We ran r²SCAN+rVV10 on the (001) surface of MgCdSn2P4 [I-4] and found that its surface energy is 0.9 J/m².
When the (201) surface of Sb3S4Cl [C2/m] is calculated with r²SCAN, the surface energy is 0.1 J/m².
We ran r²SCAN+rVV10 on a (110)-oriented Nb₂TiZnO₈ surface [C2/c] and found that its surface energy is 1.2 J/m².
We ran r²SCAN on a (100)-oriented orthorhombic zinc silicon nitride surface [Pna2₁] and found that its surface energy is 2.1 J/m².
When the (10-10) surface of Zr6CoAs2 [P-62m] (no spin) is calculated with r²SCAN, the surface energy is 1.6 J/m².
We ran r²SCAN+U on a (100)-oriented MnMg₃O₄ surface [I4/mmm] and found that its surface energy is 1.0 J/m².
We ran r²SCAN on the (110) surface of AlN [F-43m] and found that its surface energy is 2.5 J/m².
When the (11-3) surface of Sr2InNbO6 [P21/c] is calculated with r²SCAN (remark: perhaps lowered by a distortion), the surface energy is 1.3 J/m².
We ran r²SCAN on a (221̄)-oriented K₃BP₂ surface [C2/c] and found that its surface energy is 0.3 J/m².
When a (113̄)-oriented VBi₃O₇ surface [P1̄] is calculated with r²SCAN+rVV10 (remark: perhaps lowered by a distortion), the surface energy is 0.6 J/m².
When the (0001) surface of Sc2MgZn3 [P-3m1] is calculated with r²SCAN, the surface energy is 1.4 J/m².
We ran r²SCAN on the (101) surface of Ca3Ga2Hf2SiO12 [I41/acd] (remark: may be polar) and found that its surface energy is 1.8 J/m².
We ran r²SCAN on a (112̄6)-oriented RuLiF₆ surface [R3̄] and found that its surface energy is 0.2 J/m².
When a (151)-oriented Pd₅Fe surface [Cmmm] is calculated with r²SCAN, the surface energy is 1.7 J/m².
When a (311)-oriented spinel cadmium indate surface is calculated with r²SCAN (remark: may be polar), the surface energy is 1.4 J/m².
When a (0001)-oriented TbLiSe₂ surface [R3̄m] is calculated with r²SCAN (remark: may be polar), the surface energy is 1.0 J/m².
When a (107)-oriented Bi₂ZnCa surface [I4/mmm] is calculated with r²SCAN, the surface energy is 0.5 J/m².
We ran r²SCAN on a (110)-oriented OsHfSi surface [Ima2] and found that its surface energy is 2.7 J/m².
We ran r²SCAN+U+rVV10 on the (11-2) surface of CsTlMnCl4 [P21/m] (remark: perhaps lowered by a distortion) and found that its surface energy is 0.2 J/m².
When a (101̄0)-oriented ZnCo₃GdB surface [P6/mmm] is calculated with r²SCAN, the surface energy is 2.0 J/m².
We ran r²SCAN on the (131) surface of Hf2ZrC2 [C2/m] and found that its surface energy is 2.0 J/m².
We ran r²SCAN on a (101̄0)-oriented Ti₂SiC MAX phase surface and found that its surface energy is 1.9 J/m².
When a (011)-oriented Al₃Ag₅ surface [Amm2] is calculated with r²SCAN, the surface energy is 0.9 J/m².
When a (011̄)-oriented As₁₆S₁₇ surface [P1] is calculated with r²SCAN+rVV10, the surface energy is 0.2 J/m².
When the (001) surface of SrIr2GaSi [P4/nmm] is calculated with r²SCAN, the surface energy is 1.4 J/m².
We ran r²SCAN+rVV10 on the (211) surface of CaAg2O4 [I41/a] and found that its surface energy is 1.4 J/m².
We ran r²SCAN on the (310) surface of MnFe3 [Pm-3n] and found that its surface energy is 2.5 J/m².
When a (111)-oriented Nb₃Si₂ surface [P4/mbm] is calculated with r²SCAN, the surface energy is 2.3 J/m².
When a (131)-oriented Al₄Au₃Th₂Si₂ surface [Cmmm] is calculated with r²SCAN, the surface energy is 1.4 J/m².
We ran r²SCAN on a (101̄0)-oriented Zn₅Dy surface [P6/mmm] and found that its surface energy is 1.4 J/m².
When a (101̄1)-oriented gadolinium gallium borate surface [R32] is calculated with r²SCAN, the surface energy is 0.9 J/m².
We ran r²SCAN+rVV10 on a (010)-oriented AlLiNa₂F₆ surface [P2₁/c] and found that its surface energy is 0.7 J/m².